First-principles data

At the ωB97M-V/SMD//B3LYP-D4 level, the reaction in which Br2 in water oxidizes the zinc–sulfur bond of the ZnS model cluster Zn(OH)(H2O)2-SH (extra explicit H2O: 3, etchant: 1 mol/L, reaction type: multistep oxidation) (remark: this method missed its lab check; includes the metal's uptake of water; the metal may hold too few waters) shows a Gibbs energy of the reactant complex relative to the separated reactants (25 °C) of 10.6 kJ/mol, a Gibbs energy of the first transition state relative to the separated reactants (S-Br forms, 25 °C) of 14.8 kJ/mol, a Gibbs energy of the first intermediate relative to the separated reactants (with the bond whole and no new group other than water on the metal, 25 °C) of -19.2 kJ/mol, a Gibbs energy of the second intermediate relative to the separated reactants (with the bond whole and no new group other than water on the metal after the oxidant has split, 25 °C) of -140.4 kJ/mol, a Gibbs energy of the third intermediate relative to the separated reactants (with the bond whole and a new group other than water on the metal after the oxidant has split, 25 °C) of -164.2 kJ/mol and a Gibbs energy of the fourth transition state relative to the separated reactants (Zn-S breaks, 25 °C) of -114.3 kJ/mol.
According to ωB97M-V/C-PCM//B3LYP-D4, the aqueous cleavage of the Si-Si bond of SiH(OH)2-SiH3 (a cluster model of silicon) by NH2O⁻ (3 further explicit waters, etchant at 1 mol/L, associative path) (remark: this method missed its lab check) has a Gibbs energy of the reactant complex relative to the separated reactants (25 °C) of -34.4 kJ/mol, a Gibbs energy of the first transition state relative to the separated reactants (Si-O forms, 25 °C) of 2.5 kJ/mol, a Gibbs energy of the first intermediate relative to the separated reactants (adduct, 25 °C) of -14.2 kJ/mol, a Gibbs energy of the second transition state relative to the separated reactants (Si-Si breaks, 25 °C) of -8.1 kJ/mol, a Gibbs energy of the second intermediate relative to the separated reactants (with the bond broken and a new group on the center, 25 °C) of -34.2 kJ/mol and a Gibbs energy of the third transition state relative to the separated reactants (H transfer, 25 °C) of -30.6 kJ/mol.
At the ωB97M-V/C-PCM//B3LYP-D4 level, Si-H bond oxidation by HO2⁻ in water (Si cluster model Si(SiH3)3-H) (1 additional explicit water molecule(s), etchant 1 mol/L, stepwise oxidation) (remark: this method missed its lab check; with so few waters the separated reactants lie too high, so the etchant seems too reactive) shows a Gibbs energy of the reactant complex relative to the separated reactants (25 °C) of 17.6 kJ/mol, a Gibbs energy of the intermediate relative to the separated reactants (adduct, 25 °C) of -4.7 kJ/mol and a Gibbs energy of the product complex relative to the separated reactants (25 °C) of -417.3 kJ/mol.
At the ωB97M-V/C-PCM//B3LYP-D4 level, OH⁻-mediated Si–Ge bond breaking with N(CH3)4⁺ participation in the SiGe model compound Si(GeH3)3-GeH3 in water (explicit solvation by 3 extra waters, 1 molar etchant in preassociated form, associative channel) (remark: this method missed its lab check) shows a Gibbs energy of the reactant complex relative to the separated reactants (25 °C) of 45.1 kJ/mol, a Gibbs energy of the first transition state relative to the separated reactants (Si-O forms, 25 °C) of 38.4 kJ/mol, a Gibbs energy of the first intermediate relative to the separated reactants (adduct, 25 °C) of 21.7 kJ/mol, a Gibbs energy of the second intermediate relative to the separated reactants (with the bond broken and a new group on the center, 25 °C) of 13.2 kJ/mol, a Gibbs energy of the third transition state relative to the separated reactants (H transfer, 25 °C) of 20.4 kJ/mol and a Gibbs energy of the product complex relative to the separated reactants (25 °C) of -51.9 kJ/mol.
At the LC-ωPBE-D3(BJ)/SMD//B3LYP-D4 level, the aqueous oxidation of the Si-Si bond of SiH-Si at a corner of a ten-atom cage cut from silicon and capped with H, as on a (111) face (a cluster model of silicon) by H2O2 with HCl (3 further explicit waters, etchant at 1 mol/L, its parts already together, one-step oxidation) (remark: this method missed its lab check) shows a Gibbs energy of the reactant complex relative to the separated reactants (25 °C) of 28.0 kJ/mol, a Gibbs energy of the transition state relative to the separated reactants (2 Si-O bonds form, Si-Si breaks, O-O breaks and 2 H transfers, 25 °C) of 149.9 kJ/mol and a Gibbs energy of the product complex relative to the separated reactants (25 °C) of -435.4 kJ/mol.
At the ωB97M-V/C-PCM//B3LYP-D4 level, the reaction of H2O2 with AlCl2(H2O)–OAl(OH)2(H2O) (model compound for Al2O3) in water that cleaves the Al–O linkage but not the reagent's O–O bond (extra explicit waters: 3, etchant: 1 M, path: new group binds to the metal first) (remark: this method missed its lab check; includes the metal's uptake of water; the metal may hold too few waters; forms with a further bridge, which can be much lower, were left out) shows a Gibbs energy of the reactant complex relative to the separated reactants (25 °C) of -47.6 kJ/mol, a Gibbs energy of the first transition state relative to the separated reactants (Al-O forms and H transfer, 25 °C) of -4.8 kJ/mol, a Gibbs energy of the intermediate relative to the separated reactants (with the bond whole and a new group other than water on the metal, 25 °C) of -39.5 kJ/mol, a Gibbs energy of the second transition state relative to the separated reactants (Al-O breaks, 25 °C) of 8.1 kJ/mol and a Gibbs energy of the product complex relative to the separated reactants (25 °C) of -16.8 kJ/mol.
According to PBE0-D3(BJ)/SMD//B3LYP-D4, the aqueous cleavage of the Si-O bond of Si(OSiH3)F2-OSiH3 (a cluster model of SiO2) by F⁻ (2 further explicit waters, etchant at 1 mol/L, associative path) (remark: this method missed its lab check) has a Gibbs energy of the reactant complex relative to the separated reactants (25 °C) of 38.9 kJ/mol, a Gibbs energy of the first intermediate relative to the separated reactants (adduct, 25 °C) of -17.1 kJ/mol, a Gibbs energy of the second transition state relative to the separated reactants (Si-O forms, 25 °C) of 14.9 kJ/mol, a Gibbs energy of the second intermediate relative to the separated reactants (adduct, 25 °C) of 13.4 kJ/mol, a Gibbs energy of the third transition state relative to the separated reactants (2 H transfers, 25 °C) of 44.1 kJ/mol and a Gibbs energy of the third intermediate relative to the separated reactants (adduct, 25 °C) of 35.1 kJ/mol.
At the ωB97M-V/SMD//B3LYP-D4 level, Si-Si bond oxidation by peracetic acid in water (Si cluster model SiF3-SiH(SiH3)2) (extra explicit H2O: 3, etchant: 1 mol/L, reaction type: multistep oxidation) (remark: this method missed its lab check) shows a Gibbs energy of the reactant complex relative to the separated reactants (25 °C) of 23.3 kJ/mol, a Gibbs energy of the first transition state relative to the separated reactants (Si-O forms and H transfer, 25 °C) of 30.8 kJ/mol, a Gibbs energy of the intermediate relative to the separated reactants (adduct, 25 °C) of 22.7 kJ/mol, a Gibbs energy of the second transition state relative to the separated reactants (2 Si-O bonds form, Si-Si breaks and O-O breaks, 25 °C) of 48.9 kJ/mol and a Gibbs energy of the product complex relative to the separated reactants (25 °C) of -506.7 kJ/mol.
At the PBE0-D3(BJ)/SMD//B3LYP-D4 level, Si(OSiH3)2(OH)–OH + H2O (aqueous Si–O cleavage assisted by H3PO4, SiO2 cluster model) (associative pathway, 3 additional explicit waters, etchant concentration 1 mol/L) (remark: this method missed its lab check) shows a Gibbs energy of the reactant complex relative to the separated reactants (25 °C) of 4.3 kJ/mol, a Gibbs energy of the first transition state relative to the separated reactants (Si-O forms, 25 °C) of 71.0 kJ/mol, a Gibbs energy of the intermediate relative to the separated reactants (adduct, 25 °C) of 68.9 kJ/mol, a Gibbs energy of the second transition state relative to the separated reactants (Si-O breaks and 2 H transfers, 25 °C) of 77.3 kJ/mol and a Gibbs energy of the product complex relative to the separated reactants (25 °C) of 20.5 kJ/mol.
At the PBE0-D3(BJ)/SMD//B3LYP-D4 level, acidic Ge–O hydrolysis (cluster: Ge(SiH3)3-OH, model for: SiGe, etchant: aq. H3O⁺) (associative pathway, 3 additional explicit waters, etchant concentration 1 mol/L) (remark: this method missed its lab check) shows a Gibbs energy of the reactant complex relative to the separated reactants (25 °C) of 17.3 kJ/mol, a Gibbs energy of the first transition state relative to the separated reactants (Ge-O forms and H transfer, 25 °C) of 35.8 kJ/mol, a Gibbs energy of the second transition state relative to the separated reactants (Ge-O breaks and H transfer, 25 °C) of 32.8 kJ/mol and a Gibbs energy of the product complex relative to the separated reactants (25 °C) of 15.3 kJ/mol.
According to LC-ωPBE-D3(BJ)/SMD//B3LYP-D4, HF2⁻-mediated Si–Ge bond breaking with NH4⁺ participation in the SiGe model compound Si(GeH3)3-GeH3 in water (microsolvated by 3 additional H2O, c(preassociated etchant) = 1 mol/L, direct path without an adduct) (remark: this method missed its lab check) has a Gibbs energy of the reactant complex relative to the separated reactants (25 °C) of 22.0 kJ/mol, a Gibbs energy of the first transition state relative to the separated reactants (Si-F forms, Si-Ge breaks and H transfer, 25 °C) of 130.9 kJ/mol, a Gibbs energy of the intermediate relative to the separated reactants (with the bond broken and a new group on the center, 25 °C) of 120.2 kJ/mol, a Gibbs energy of the second transition state relative to the separated reactants (H transfer, 25 °C) of 121.5 kJ/mol and a Gibbs energy of the product complex relative to the separated reactants (25 °C) of 6.2 kJ/mol.
At the ωB97M-V/SMD//B3LYP-D4 level, Si-Si bond oxidation by H2SO5 in water (silicon cluster model Si(SiH3)3-SiH3) (3 additional explicit water molecules, 1 M preassociated etchant, single-step oxidation) (remark: this method missed its lab check) shows a Gibbs energy of the reactant complex relative to the separated reactants (25 °C) of 32.8 kJ/mol, a Gibbs energy of the transition state relative to the separated reactants (2 Si-O bonds form, Si-Si breaks, O-O breaks and 2 H transfers, 25 °C) of 132.6 kJ/mol and a Gibbs energy of the product complex relative to the separated reactants (25 °C) of -447.7 kJ/mol.
At the PBE0-D3(BJ)/SMD//B3LYP-D4 level, Si–N bond cleavage in Si(NHSiH3)F2-NHSiH3 (a silicon nitride cluster model) by HF2⁻ with NH4⁺ in aqueous solution (explicit solvation by 3 extra waters, 1 molar etchant in preassociated form, associative channel) (remark: this method missed its lab check) shows a Gibbs energy of the reactant complex relative to the separated reactants (25 °C) of 21.1 kJ/mol, a Gibbs energy of the first transition state relative to the separated reactants (Si-F forms, 25 °C) of 36.8 kJ/mol, a Gibbs energy of the first intermediate relative to the separated reactants (adduct, 25 °C) of 3.3 kJ/mol, a Gibbs energy of the second transition state relative to the separated reactants (2 H transfers, 25 °C) of 17.5 kJ/mol, a Gibbs energy of the second intermediate relative to the separated reactants (adduct, 25 °C) of 0.5 kJ/mol and a Gibbs energy of the third transition state relative to the separated reactants (Si-F forms, 25 °C) of 24.2 kJ/mol.
According to DLPNO-CCSD(T)/CBS//B3LYP-D4 plus ωB97M-V/SMD solvation, the aqueous oxidation of the Si-H bond of SiH(CH3)2-H (a cluster model of hydrogen-rich SiC or SiCO) by H2O2 (one-step oxidation pathway at c_etchant = 1 M, model with 3 additional explicit H₂O) (remark: this method missed its lab check) has a Gibbs energy of the reactant complex relative to the separated reactants (25 °C) of 29.5 kJ/mol, a Gibbs energy of the transition state relative to the separated reactants (Si-O forms, H-O forms, Si-H breaks and O-O breaks, 25 °C) of 152.3 kJ/mol and a Gibbs energy of the product complex relative to the separated reactants (25 °C) of -419.5 kJ/mol.
At the ωB97M-V/SMD//B3LYP-D4 level, the aqueous oxidation of the Si-Si bond of Si(OH)3-SiH2CH3 (a cluster model of carbon-doped silicon) by peracetic acid (3 further explicit waters, etchant at 1 mol/L, multistep oxidation) (remark: this method missed its lab check) shows a Gibbs energy of the reactant complex relative to the separated reactants (25 °C) of 22.8 kJ/mol, a Gibbs energy of the first transition state relative to the separated reactants (Si-O forms and H transfer, 25 °C) of 71.6 kJ/mol, a Gibbs energy of the first intermediate relative to the separated reactants (adduct, 25 °C) of 65.8 kJ/mol, a Gibbs energy of the second intermediate relative to the separated reactants (adduct, 25 °C) of 46.2 kJ/mol, a Gibbs energy of the third transition state relative to the separated reactants (Si-O forms, Si-Si breaks, O-O breaks and H transfer, 25 °C) of 73.8 kJ/mol and a Gibbs energy of the product complex relative to the separated reactants (25 °C) of -551.5 kJ/mol.
According to PBE0-D3(BJ)/SMD//B3LYP-D4, Si-Si back-bond oxidation of edge SiH2-Si on an H-saturated Si10 cluster mimicking a (100) silicon face, by H2O2 and NH3 in water (multi-step oxidation pathway, 3 extra explicit waters, 1 mol L⁻¹ pre-associated etchant) (remark: this method missed its lab check) has a Gibbs energy of the reactant complex relative to the separated reactants (25 °C) of 23.0 kJ/mol, a Gibbs energy of the first transition state relative to the separated reactants (Si-O forms, 25 °C) of 57.8 kJ/mol, a Gibbs energy of the intermediate relative to the separated reactants (adduct, 25 °C) of 47.2 kJ/mol, a Gibbs energy of the second transition state relative to the separated reactants (Si-O forms, Si-Si breaks, O-O breaks and H transfer, 25 °C) of 75.9 kJ/mol and a Gibbs energy of the product complex relative to the separated reactants (25 °C) of -414.5 kJ/mol.
According to ωB97M-V/SMD//B3LYP-D4, the aqueous cleavage of the Si-C bond of SiF3-CH2OH (a cluster model of a low-k film, as made or after a plasma) by water (extra explicit H2O: 3, medium: pure water, mechanism: associative) (remark: this method missed its lab check) has a Gibbs energy of the reactant complex relative to the separated reactants (25 °C) of 18.3 kJ/mol, a Gibbs energy of the first transition state relative to the separated reactants (Si-O forms and H transfer, 25 °C) of 47.5 kJ/mol, a Gibbs energy of the intermediate relative to the separated reactants (adduct, 25 °C) of 8.7 kJ/mol, a Gibbs energy of the second transition state relative to the separated reactants (Si-O forms, Si-C breaks and H transfer, 25 °C) of 131.5 kJ/mol and a Gibbs energy of the product complex relative to the separated reactants (25 °C) of -92.3 kJ/mol.
According to DLPNO-CCSD(T)/CBS//B3LYP-D4 plus ωB97M-V/SMD solvation, Hf–N bond cleavage in HfF3-NH2 (a cluster model of the oxidized hafnium nitride surface) by F⁻ in aqueous solution (extra explicit waters: 3, etchant: 1 M, path: new group binds to the metal first) (remark: this method missed its lab check; includes the metal's uptake of water; the metal may hold too few waters) has a Gibbs energy of the reactant complex relative to the separated reactants (25 °C) of -147.1 kJ/mol, a Gibbs energy of the first transition state relative to the separated reactants (Hf-F forms, 25 °C) of -110.4 kJ/mol, a Gibbs energy of the intermediate relative to the separated reactants (with the bond whole and a new group other than water on the metal, 25 °C) of -189.8 kJ/mol, a Gibbs energy of the second transition state relative to the separated reactants (Hf-N breaks, 25 °C) of -135.5 kJ/mol and a Gibbs energy of the product complex relative to the separated reactants (25 °C) of -178.2 kJ/mol.
At the r2SCAN-D4/SMD//B3LYP-D4 level, Si–N bond cleavage by H3PO4 together with H3O⁺ in the silicon nitride cluster model Si(NH2)2(OH)-N(SiH3)2 in aqueous solution (explicit solvation by 3 extra waters, 1 molar etchant in preassociated form, associative channel) (remark: this method missed its lab check) shows a Gibbs energy of the reactant complex relative to the separated reactants (25 °C) of -20.8 kJ/mol, a Gibbs energy of the first intermediate relative to the separated reactants (adduct, 25 °C) of -33.0 kJ/mol, a Gibbs energy of the second transition state relative to the separated reactants (H transfer, 25 °C) of -32.8 kJ/mol, a Gibbs energy of the second intermediate relative to the separated reactants (adduct, 25 °C) of -71.0 kJ/mol, a Gibbs energy of the third transition state relative to the separated reactants (Si-O forms and H transfer, 25 °C) of -47.1 kJ/mol and a Gibbs energy of the third intermediate relative to the separated reactants (adduct, 25 °C) of -58.8 kJ/mol.
At the PBE0-D3(BJ)/SMD//B3LYP-D4 level, H3O⁺-assisted cleavage of the Ge–Si bond by HF in water for the GeH(OH)2-SiH3 cluster model of SiGe (explicit solvation by 3 extra waters, 1 molar etchant in preassociated form, associative channel) (remark: this method missed its lab check) shows a Gibbs energy of the reactant complex relative to the separated reactants (25 °C) of 5.1 kJ/mol, a Gibbs energy of the first transition state relative to the separated reactants (Ge-F forms and 2 H transfers, 25 °C) of 35.1 kJ/mol, a Gibbs energy of the intermediate relative to the separated reactants (adduct, 25 °C) of 6.6 kJ/mol, a Gibbs energy of the second transition state relative to the separated reactants (Ge-Si breaks and 4 H transfers, 25 °C) of 167.8 kJ/mol and a Gibbs energy of the product complex relative to the separated reactants (25 °C) of -1.9 kJ/mol.
At the r2SCAN-D4/SMD//B3LYP-D4 level, the aqueous SiF3-OSi(OH)3 + HF2⁻ reaction (Si–O cleavage, SiO2 cluster model) (associative pathway, 4 additional explicit waters, etchant concentration 1 mol/L) (remark: this method missed its lab check) shows a Gibbs energy of the reactant complex relative to the separated reactants (25 °C) of -0.6 kJ/mol, a Gibbs energy of the first intermediate relative to the separated reactants (adduct, 25 °C) of -43.9 kJ/mol, a Gibbs energy of the second transition state relative to the separated reactants (Si-F forms and H transfer, 25 °C) of -22.3 kJ/mol, a Gibbs energy of the second intermediate relative to the separated reactants (adduct, 25 °C) of -40.3 kJ/mol, a Gibbs energy of the third intermediate relative to the separated reactants (adduct, 25 °C) of -54.8 kJ/mol and a Gibbs energy of the fourth transition state relative to the separated reactants (Si-O breaks, 25 °C) of -34.7 kJ/mol.
According to ωB97M-V/C-PCM//B3LYP-D4, Sn(OH)3–OSn(OH)3 + H2O (aqueous Sn–O cleavage assisted by NH3, SnO2 cluster model) (extra explicit H2O: 3, etchant: 1 mol/L, reaction type: hydrolysis) (remark: this method missed its lab check; includes the metal's uptake of water; the metal may hold too few waters; forms with a further bridge, which can be much lower, were left out) has a Gibbs energy of the reactant complex relative to the separated reactants (25 °C) of -134.2 kJ/mol, a Gibbs energy of the transition state relative to the separated reactants (Sn-O breaks, 25 °C) of -90.7 kJ/mol and a Gibbs energy of the product complex relative to the separated reactants (25 °C) of -88.2 kJ/mol.
At the PBE0-D3(BJ)/SMD//B3LYP-D4 level, the aqueous cleavage of the Ge-Si bond of Ge(SiH3)2(OH)-SiH3 (a cluster model of SiGe) by water (helped by H3PO4) (3 further explicit waters, etchant at 1 mol/L, direct path with no adduct) (remark: this method missed its lab check) shows a Gibbs energy of the reactant complex relative to the separated reactants (25 °C) of 13.5 kJ/mol, a Gibbs energy of the transition state relative to the separated reactants (Ge-O forms, Ge-Si breaks and 2 H transfers, 25 °C) of 162.8 kJ/mol and a Gibbs energy of the product complex relative to the separated reactants (25 °C) of 16.7 kJ/mol.
At the r2SCAN-D4/SMD//B3LYP-D4 level, the aqueous cleavage of the Si-H bond of Si(OSiH3)2(SiH3)-H (a cluster model of silicon's native oxide) by F⁻ with NH4⁺ (3 further explicit waters, etchant at 1 mol/L, its parts already together, associative path) (remark: this method missed its lab check) shows a Gibbs energy of the reactant complex relative to the separated reactants (25 °C) of 19.5 kJ/mol, a Gibbs energy of the first transition state relative to the separated reactants (Si-F forms, 25 °C) of 40.5 kJ/mol, a Gibbs energy of the intermediate relative to the separated reactants (adduct, 25 °C) of 24.0 kJ/mol, a Gibbs energy of the second transition state relative to the separated reactants (Si-N forms, Si-H breaks and H transfer, 25 °C) of 48.1 kJ/mol and a Gibbs energy of the product complex relative to the separated reactants (25 °C) of -68.1 kJ/mol.